First-principles data

r2SCAN+rVV10 run on cesium neodymium terbium telluride Cs3Nd2TbTe6 (space group No. 12) finished: electrons per atom (filled shells, Te 5p) = 4.8, band centre from the valence band top (filled shells, Te 5p) = -1.51 eV
r2SCAN+U run on Sr2LaMoO6 (space group C2/m) finished: electrons per atom (filled shells, O 2p) = 5.0, band centre from the valence band top (filled shells, O 2p) = -3.17 eV
DFT-r2SCAN run on gadolinium cadmium aluminum sulfide Gd3CdAlS7 (space group No. 173) finished: electrons per atom (filled shells, S 3p) = 4.8, band centre from the valence band top (filled shells, S 3p) = -1.98 eV
DFT-r2SCAN run on Ni3Ga2Al intermetallic (space group No. 123) finished: electrons per atom (filled shells, Al 3p) = 2.4, band centre from the Fermi level (filled shells, Al 3p) = -4.66 eV
r2SCAN+U run on potassium nickel chloride KNiCl3 (space group No. 185) finished: electrons per atom (filled shells, K 3p) = 6.0, band centre from the valence band top (filled shells, K 3p) = -11.81 eV, electrons per atom (filled shells, Ni 3d) = 8.3, band centre from the valence band top (filled shells, Ni 3d) = -2.92 eV, electrons per atom (filled shells, Cl 3p) = 5.6, band centre from the valence band top (filled shells, Cl 3p) = -1.67 eV
r2SCAN+U run on CaCo2(PO4)2 (space group No. 15) finished: electrons per atom (filled shells, Co 3d) = 7.2, band centre from the valence band top (filled shells, Co 3d) = -2.64 eV, electrons per atom (filled shells, P 3p) = 1.0, band centre from the valence band top (filled shells, P 3p) = -5.76 eV, electrons per atom (filled shells, O 2p) = 5.1, band centre from the valence band top (filled shells, O 2p) = -3.56 eV
r2SCAN+rVV10 run on bismuth fluoride BiF5 (space group No. 87) finished: electrons per atom (filled shells, Bi 6s) = 0.9, band centre from the valence band top (filled shells, Bi 6s) = -7.77 eV, electrons per atom (filled shells, Bi 6p) = 0.8, band centre from the valence band top (filled shells, Bi 6p) = -3.17 eV, electrons per atom (filled shells, F 2p) = 5.5, band centre from the valence band top (filled shells, F 2p) = -1.30 eV
r2SCAN+U run on barium europium plutonium oxide Ba2EuPuO6 (space group No. 14) finished: electrons per atom (filled shells, Ba 5p) = 5.9, band centre from the valence band top (filled shells, Ba 5p) = -11.34 eV, electrons per atom (filled shells, Eu 5d) = 1.3, band centre from the valence band top (filled shells, Eu 5d) = -2.79 eV, electrons per atom (filled shells, Eu 4f) = 6.2, band centre from the valence band top (filled shells, Eu 4f) = -0.90 eV
r2SCAN+rVV10 run on C13H17FO3S (space group No. 4) finished: electrons per atom (filled shells, S 3p) = 1.4, band centre from the valence band top (filled shells, S 3p) = -6.64 eV, electrons per atom (filled shells, F 2p) = 5.3, band centre from the valence band top (filled shells, F 2p) = -4.08 eV
DFT-r2SCAN run on HgPdTeO6 (space group P-31c) finished: electrons per atom (filled shells, Hg 5d) = 9.9, band centre from the valence band top (filled shells, Hg 5d) = -4.66 eV, electrons per atom (filled shells, Pd 4d) = 7.8, band centre from the valence band top (filled shells, Pd 4d) = -3.64 eV, electrons per atom (filled shells, Te 5s) = 0.7, band centre from the valence band top (filled shells, Te 5s) = -9.67 eV
DFT-r2SCAN run on calcium indium germanide Ca2In3Ge2 (space group No. 65) finished: electrons per atom (filled shells, Ge 4p) = 3.3, band centre from the Fermi level (filled shells, Ge 4p) = -2.97 eV
DFT-r2SCAN run on praseodymium cobalt arsenide PrCo2As2 (space group No. 139) finished: electrons per atom (filled shells, As 4p) = 3.7, band centre from the Fermi level (filled shells, As 4p) = -4.54 eV
DFT-r2SCAN run on strontium iridium silicide Sr3Ir4Si4 (space group No. 217) finished: electrons per atom (filled shells, Ir 5d) = 8.2, band centre from the Fermi level (filled shells, Ir 5d) = -3.10 eV, electrons per atom (filled shells, Si 3p) = 3.0, band centre from the Fermi level (filled shells, Si 3p) = -3.42 eV
DFT-r2SCAN run on TiRuRhPt intermetallic (space group No. 47) finished: electrons per atom (filled shells, Pt 5d) = 8.8, band centre from the Fermi level (filled shells, Pt 5d) = -4.09 eV
DFT-r2SCAN run on yttrium iridium selenide Y2IrSe (space group No. 166) finished: electrons per atom (filled shells, Y 4d) = 1.9, band centre from the Fermi level (filled shells, Y 4d) = -3.03 eV, electrons per atom (filled shells, Ir 5d) = 8.3, band centre from the Fermi level (filled shells, Ir 5d) = -2.42 eV, electrons per atom (filled shells, Se 4p) = 4.7, band centre from the Fermi level (filled shells, Se 4p) = -3.93 eV
DFT-r2SCAN run on TiPdAuZn (space group F-43m) finished: electrons per atom (filled shells, Zn 3d) = 10, band centre from the Fermi level (filled shells, Zn 3d) = -7.56 eV
r2SCAN+U run on barium titanium niobium oxide Ba3Ti2NbO9 (space group No. 164) finished: electrons per atom (filled shells, O 2p) = 5.0, band centre from the Fermi level (filled shells, O 2p) = -4.86 eV
DFT-r2SCAN run on scheelite-type PrAsO4 finished: electrons per atom (filled shells, O 2p) = 4.9, band centre from the valence band top (filled shells, O 2p) = -2.04 eV
r2SCAN+rVV10 run on BiCl (space group C2/m) finished: electrons per atom (filled shells, Bi 6s) = 1.9, band centre from the valence band top (filled shells, Bi 6s) = -10.46 eV, electrons per atom (filled shells, Bi 6p) = 2.6, electrons per atom (filled shells, Cl 3p) = 5.4, band centre from the valence band top (filled shells, Cl 3p) = -3.68 eV
DFT-r2SCAN run on La5Co2In intermetallic (space group No. 71) finished: electrons per atom (filled shells, In 5s) = 1.3, band centre from the Fermi level (filled shells, In 5s) = -5.23 eV, electrons per atom (filled shells, In 5p) = 2.0, band centre from the Fermi level (filled shells, In 5p) = -1.18 eV
DFT-r2SCAN run on SrNiIrSn2 intermetallic (space group No. 119) finished: electrons per atom (filled shells, Ni 3d) = 8.9, band centre from the Fermi level (filled shells, Ni 3d) = -1.93 eV, electrons per atom (filled shells, Ir 5d) = 8.3, band centre from the Fermi level (filled shells, Ir 5d) = -2.69 eV, electrons per atom (filled shells, Sn 5s) = 1.5, band centre from the Fermi level (filled shells, Sn 5s) = -7.98 eV
DFT-r2SCAN run on ScTi4S8 (space group R-3m) finished: electrons per atom (filled shells, Sc 3d) = 1.8, electrons per atom (filled shells, Ti 3d) = 2.7, band centre from the Fermi level (filled shells, Ti 3d) = -3.47 eV, electrons per atom (filled shells, S 3p) = 4.6, band centre from the Fermi level (filled shells, S 3p) = -4.00 eV
r2SCAN+rVV10 run on lanthanum tin antimonide La2SnSb4 (space group No. 115) finished: electrons per atom (filled shells, Sn 5p) = 2.3, electrons per atom (filled shells, Sb 5s) = 1.6, band centre from the Fermi level (filled shells, Sb 5s) = -9.34 eV, electrons per atom (filled shells, Sb 5p) = 3.4, band centre from the Fermi level (filled shells, Sb 5p) = -2.67 eV
DFT-r2SCAN run on Pb10O4(BO3)3I3 (space group No. 9) finished: electrons per atom (filled shells, Pb 6s) = 1.8, band centre from the valence band top (filled shells, Pb 6s) = -5.78 eV, electrons per atom (filled shells, Pb 6p) = 1.1, band centre from the valence band top (filled shells, Pb 6p) = -2.69 eV, electrons per atom (filled shells, B 2p) = 1.0, band centre from the valence band top (filled shells, B 2p) = -4.65 eV